Simulation summary

Q: What does PET-MAD-S 1.6 (machine-learned potential) give for Ag$_4$HF$_3$ [Pm$\bar{3}$m] (remark: without LO-TO splitting)?
A: The highest phonon wavenumber at q = 0 (without LO–TO splitting) is 254 cm⁻¹.

Task: estimate the GW (G₀W₀@r2SCAN) result for AlIn$_2$Se$_3$ [P1] (under uniaxial strain of +3.6% in the [010] direction, other dimensions fixed).
Answer: computed E$_g$ 1.81 eV

Q: What does rigid-ion Morse (force field) give for pseudobrookite Sc$_2$TiO$_5$?
A: The mean atomic volume is 12.7 Å^3/atom.

Task: estimate the DFT-PBEsol result for CuIn$_2$Bi [R3m] (biaxial ε$_∥$ = -1.2%, (0001) plane).
Answer: DOS near E$_F$ (about ±0.2 eV) 0.430 states/eV per atom, Fermi velocity averaged over the Fermi surface 9.172 10⁵ m/s and direction-averaged in-plane stress σ$_{ip}$ (positive for tension) -0.706 GPa

Q: What does PET-OMat-S (machine-learned potential) give for Nb$_2$CoAl$_3$ [Cmmm]?
A: The mean atomic volume is 15.4 Å^3/atom.

Q: What does DFT-PBEsol give for BaIr$_2$Ga$_5$ [Immm] (shear strain of +3% between the [001] and [100] directions)?
A: The DOS near E$_F$ (about ±0.2 eV) is 0.448 states/eV per atom, the E$_{strain}$ is 1.834 meV per atom and the shear stress τ is 0.988 GPa.

Q: What does SevenNet-l3i5 (machine-learned potential) give for Al$_2$B$_4$PAs$_5$ [Cm]?
A: The formation enthalpy is -0.08 eV per atom.

Q: What does HSE03 give for Ba$_4$Zr$_3$TiO$_{12}$ [P4/mmm] (under 8 GPa pressure)?
A: The computed E$_g$ is 3.05 eV.